LAK on r²SCAN geometries gives an O atom (bonded to 1 In, 2 Ga and 1 Zn; to 1 In and 2 Ga without the defect; 3.91 Å from the defect) at an O vacancy holding one H (charge +1; as H on metal; the missing O was bonded to 1 Ga and 2 Zn; nearest metals Ga at 1.7 Å, Zn at 2.2 Å, Zn at 2.3 Å, Ga at 3.2 Å and Ga at 3.4 Å) in a-InGaZnO4 (remark: such values missed their lab check; a learned potential made the glass) a NQCC C_Q for ¹⁷O of -3.09 MHz.